{"formula": "antifluorite potassium selenide", "case": "on the lattice of K2S", "xc": "DFT-PBE", "wavenumber of the lowest-lying optical phonon at the Brillouin zone centre (negative if imaginary) [cm⁻¹]": 135.8, "one-third of the trace of the high-frequency dielectric tensor": 3.326}